Relaxed structures from a DFT study of CuAl2 (I4/mcm); C16 structure, in tension along [100]

They can include metastable forms, forms that only their symmetry keeps from distorting, and reference structures, such as a clean host or a free molecule. Many lattices were held, and may come from another functional.

The crystal (CuAl2), relaxed in r2SCAN with its tensile strain held at 1% and its other strains free:
{"group": "Ibam", "cell": {"a": 5.969, "b": 6.046, "c": 4.796}, "sites": [["Al", "8j", 0.1585, 0.3399, 0], ["Cu", "4a", 0, 0, 0.25]]}

The crystal (CuAl2), relaxed in r2SCAN with its tensile strain held at 2.5% and its other strains free:
{"group": "Ibam", "cell": {"a": 5.941, "b": 6.135, "c": 4.784}, "sites": [["Al", "8j", 0.1568, 0.3388, 0], ["Cu", "4a", 0, 0, 0.25]]}

The crystal (CuAl2), relaxed in r2SCAN with its tensile strain held at 5% and its other strains free:
{"group": "Ibam", "cell": {"a": 5.888, "b": 6.285, "c": 4.762}, "sites": [["Al", "8j", 0.1538, 0.337, 0], ["Cu", "4a", 0, 0, 0.25]]}

The crystal (CuAl2), relaxed in r2SCAN with its tensile strain held at 7.5% and its other strains free:
{"group": "Ibam", "cell": {"a": 5.838, "b": 6.435, "c": 4.75}, "sites": [["Al", "8j", 0.1511, 0.3354, 0], ["Cu", "4a", 0, 0, 0.25]]}

The crystal (CuAl2), relaxed in r2SCAN with its tensile strain held at 10% and its other strains free:
{"group": "Ibam", "cell": {"a": 5.712, "b": 6.584, "c": 4.768}, "sites": [["Al", "8j", 0.1479, 0.3319, 0], ["Cu", "4a", 0, 0, 0.25]]}

The crystal (CuAl2), relaxed in r2SCAN with its tensile strain held at 8.75% and its other strains free:
{"group": "Ibam", "cell": {"a": 5.785, "b": 6.509, "c": 4.756}, "sites": [["Al", "8j", 0.1496, 0.3339, 0], ["Cu", "4a", 0, 0, 0.25]]}

The crystal (CuAl2), relaxed in r2SCAN with its tensile strain held at 8.12% and its other strains free:
{"group": "Ibam", "cell": {"a": 5.814, "b": 6.472, "c": 4.753}, "sites": [["Al", "8j", 0.1504, 0.3347, 0], ["Cu", "4a", 0, 0, 0.25]]}

The crystal (CuAl2), relaxed in r2SCAN with its tensile strain held at 12.5% and its other strains free:
{"group": "Ibam", "cell": {"a": 5.558, "b": 6.734, "c": 4.793}, "sites": [["Al", "8j", 0.1443, 0.3282, 0], ["Cu", "4a", 0, 0, 0.25]]}

The crystal (CuAl2), relaxed in r2SCAN with its tensile strain held at 9.38% and its other strains free:
{"group": "Ibam", "cell": {"a": 5.727, "b": 6.547, "c": 4.775}, "sites": [["Al", "8j", 0.1483, 0.3324, 0], ["Cu", "4a", 0, 0, 0.25]]}

The crystal (CuAl2), relaxed in r2SCAN with its tensile strain held at 11.87% and its other strains free:
{"group": "Ibam", "cell": {"a": 5.625, "b": 6.696, "c": 4.775}, "sites": [["Al", "8j", 0.1456, 0.3296, 0], ["Cu", "4a", 0, 0, 0.25]]}

The crystal (CuAl2), relaxed in r2SCAN with its tensile strain held at 11.25% and its other strains free:
{"group": "Ibam", "cell": {"a": 5.659, "b": 6.659, "c": 4.769}, "sites": [["Al", "8j", 0.1464, 0.3304, 0], ["Cu", "4a", 0, 0, 0.25]]}

The crystal (CuAl2), relaxed in PBEsol with its tensile strain held at 1% and its other strains free:
{"group": "Ibam", "cell": {"a": 5.981, "b": 6.057, "c": 4.816}, "sites": [["Al", "8j", 0.1583, 0.34, 0], ["Cu", "4a", 0, 0, 0.25]]}

The crystal (CuAl2), relaxed in PBEsol with its tensile strain held at 2.5% and its other strains free:
{"group": "Ibam", "cell": {"a": 5.955, "b": 6.147, "c": 4.802}, "sites": [["Al", "8j", 0.1567, 0.3391, 0], ["Cu", "4a", 0, 0, 0.25]]}

The crystal (CuAl2), relaxed in PBEsol with its tensile strain held at 5% and its other strains free:
{"group": "Ibam", "cell": {"a": 5.91, "b": 6.297, "c": 4.78}, "sites": [["Al", "8j", 0.154, 0.3375, 0], ["Cu", "4a", 0, 0, 0.25]]}

The crystal (CuAl2), relaxed in PBEsol with its tensile strain held at 7.5% and its other strains free:
{"group": "Ibam", "cell": {"a": 5.863, "b": 6.447, "c": 4.765}, "sites": [["Al", "8j", 0.1515, 0.3363, 0], ["Cu", "4a", 0, 0, 0.25]]}

The crystal (CuAl2), relaxed in PBEsol with its tensile strain held at 10% and its other strains free:
{"group": "Ibam", "cell": {"a": 5.754, "b": 6.597, "c": 4.776}, "sites": [["Al", "8j", 0.1486, 0.3332, 0], ["Cu", "4a", 0, 0, 0.25]]}

The crystal (CuAl2), relaxed in PBEsol with its tensile strain held at 12.5% and its other strains free:
{"group": "Ibam", "cell": {"a": 5.67, "b": 6.746, "c": 4.757}, "sites": [["Al", "8j", 0.1462, 0.3312, 0], ["Cu", "4a", 0, 0, 0.25]]}

The crystal (CuAl2), relaxed in PBEsol with its tensile strain held at 15% and its other strains free:
{"group": "Ibam", "cell": {"a": 5.507, "b": 6.896, "c": 4.787}, "sites": [["Al", "8j", 0.1428, 0.3277, 0], ["Cu", "4a", 0, 0, 0.25]]}

The crystal (CuAl2), relaxed in PBEsol with its tensile strain held at 11.25% and its other strains free:
{"group": "Ibam", "cell": {"a": 5.718, "b": 6.672, "c": 4.765}, "sites": [["Al", "8j", 0.1476, 0.3324, 0], ["Cu", "4a", 0, 0, 0.25]]}

The crystal (CuAl2), relaxed in RPBE with its tensile strain held at 1% and its other strains free:
{"group": "Ibam", "cell": {"a": 6.083, "b": 6.162, "c": 4.907}, "sites": [["Al", "8j", 0.1573, 0.3409, 0], ["Cu", "4a", 0, 0, 0.25]]}

The crystal (CuAl2), relaxed in RPBE with its tensile strain held at 2.5% and its other strains free:
{"group": "Ibam", "cell": {"a": 6.055, "b": 6.253, "c": 4.896}, "sites": [["Al", "8j", 0.1556, 0.3399, 0], ["Cu", "4a", 0, 0, 0.25]]}

The crystal (CuAl2), relaxed in RPBE with its tensile strain held at 5% and its other strains free:
{"group": "Ibam", "cell": {"a": 6.007, "b": 6.406, "c": 4.876}, "sites": [["Al", "8j", 0.1525, 0.3382, 0.5], ["Cu", "4a", 0, 0, 0.25]]}

The crystal (CuAl2), relaxed in RPBE with its tensile strain held at 7.5% and its other strains free:
{"group": "Ibam", "cell": {"a": 5.948, "b": 6.558, "c": 4.872}, "sites": [["Al", "8j", 0.1497, 0.3364, 0], ["Cu", "4a", 0, 0, 0.25]]}

The crystal (CuAl2), relaxed in RPBE with its tensile strain held at 10% and its other strains free:
{"group": "Ibam", "cell": {"a": 5.841, "b": 6.711, "c": 4.879}, "sites": [["Al", "8j", 0.1466, 0.3337, 0.5], ["Cu", "4a", 0, 0, 0.25]]}

The crystal (CuAl2), relaxed in RPBE with its tensile strain held at 12.5% and its other strains free:
{"group": "Ibam", "cell": {"a": 5.706, "b": 6.863, "c": 4.888}, "sites": [["Al", "8j", 0.1431, 0.3306, 0], ["Cu", "4a", 0, 0, 0.25]]}

The crystal (CuAl2), relaxed in RPBE with its tensile strain held at 8.75% and its other strains free:
{"group": "Ibam", "cell": {"a": 5.872, "b": 6.634, "c": 4.889}, "sites": [["Al", "8j", 0.1479, 0.3344, 0], ["Cu", "4a", 0, 0, 0.25]]}

The crystal (CuAl2), relaxed in RPBE with its tensile strain held at 11.87% and its other strains free:
{"group": "Ibam", "cell": {"a": 5.774, "b": 6.825, "c": 4.869}, "sites": [["Al", "8j", 0.1447, 0.332, 0], ["Cu", "4a", 0, 0, 0.25]]}

The crystal (CuAl2), relaxed in RPBE with its tensile strain held at 11.25% and its other strains free:
{"group": "Ibam", "cell": {"a": 5.799, "b": 6.787, "c": 4.872}, "sites": [["Al", "8j", 0.1453, 0.3326, 0], ["Cu", "4a", 0, 0, 0.25]]}
